When Zn_Au in tetragonal Au2CoSc3 (P4/mmm, No. 123) (5.56% Zn doping) is calculated with r2SCAN meta-GGA, the mean density of states in a window of roughly ±0.4 eV centred on EF is 0.589 states/eV per atom, the electron spin polarization in an energy window around EF is 13.82 % and the largest local spin magnetic moment μ_spin is 1.426 Bohr magnetons.
When B1 scandium monoselenide is calculated with DFT-LDA, the mean density of states in a window of roughly ±0.4 eV centred on EF is 0.581 states/eV per atom.